First-principles data

Calculations on Sc3Mg3Pt2 (space group P4/mmm) with r²SCAN yield a shear modulus of 41 GPa and a Young's modulus of 102 GPa.

With r²SCAN, we obtain for Cu2ZnSiSeS3 (space group #8) a density of 4.41 g/cm³, an energy above competing phases of 10 meV/atom and a cohesive energy of 3.79 eV/atom.

Calculations on Ca2HfO4 (space group #55) with r²SCAN yield a bulk modulus of 136 GPa.

Calculations on Ba2CdSe3 (space group #62) with r²SCAN yield a density of 5.45 g/cm³, an energy above competing phases of -16 meV/atom and a cohesive energy of 3.98 eV/atom.

In the lab, SnSe (α, Pnma) shows a shear modulus of 16 GPa and a Young's modulus of 39 GPa. With r2SCAN+rVV10, we obtain for rock-salt SnSe (space group Fm-3m) a shear modulus of 33 GPa and a Young's modulus of 83 GPa.

Calculations on Ca3Ga2Ge4O14 (space group #5) with HSE yield a computed least direct gap of 5.03 eV and a computed band gap with spin-orbit coupling of 5.03 eV.

Calculations on Sr3GaN3 (space group #176) with HSE yield a computed least direct gap of 1.53 eV.

Calculations on CuTi2O5 (space group #15) with r2SCAN+U yield a volume of 11 Å³ per atom.

Calculations on Ti16Sn3RuO40 (space group #1) with r²SCAN yield an energy of formation of -3.0 eV per atom.

Calculations on a (011) slab of SrAl2Te2Se2 (space group #66) with the study of adsorption in HSE06+D4 (starting from r2SCAN+rVV10's structures) yield an adsorption energy of O by HSE06+D4 of 0.66 eV, an adsorption energy of S by HSE06+D4 of -0.30 eV and an adsorption energy of O less that of S by HSE06+D4 of 0.955 eV.

With r2SCAN+rVV10, we obtain for a (110) slab of KLuGe2O6 (space group #15) a surface energy of 1.1 J/m².

Calculations on substitutional thallium on the magnesium site (Tl_{Mg}) in MgGeP2 (space group #122) with the study of a defect (r2SCAN, against HSE06's band edges, with one trapped carrier's self-interaction removed) yield a defect's formation energy in mid-gap, under the growth that favours it of 0.65 eV.

With r2SCANh, we obtain for HgZn3S4 (space group #31) a net moment of 0.0 μB per atom.

Calculations on a (112) slab of SrPd2As2 (space group #139) with r2SCAN+rVV10 yield a surface energy of 0.9 J/m².

With r²SCAN, we obtain for a neutral missing nickel atom (V_{Ni}) in NiAsO4 (space group #109) (under nickel-rich conditions) a defect formation energy of 5.6 eV.

Calculations on Nb3AlC2 (space group #194) with LDA yield a shear modulus of 152 GPa and a Young's modulus of 371 GPa.